Computed values

| formula | symmetry | case | theory | spread of the onset of absorption between polarisations with spin-orbit coupling [eV] | absorption coefficient at 589 nm with spin-orbit coupling [per μm] | limiting solar efficiency of a film 500 nm thick with spin-orbit coupling [%] | electronic permittivity by independent particles with spin-orbit coupling |
|---|---|---|---|---|---|---|---|
| cinnabar-type HgSe | P3221 | gap: HSE06, wavelength: 589, thickness: 500 | r2SCAN with spin-orbit coupling, by independent particles and with the shift to HSE06's gap | 0.01 | 3.30 | 25.4 | 9.82 |